DFT results

PBEsol predicts that randomly distributed substitutional F on W sites in cubic W (Im-3m, no. 229) (3.0 per 100 lattice sites) (remark: many defects may have changed form on relaxing) has a shortest distance from F to the nearest F of 2.23 Å, a shortest distance from F to the nearest W of 2.11 Å and a shortest distance from W to the nearest W of 2.57 Å.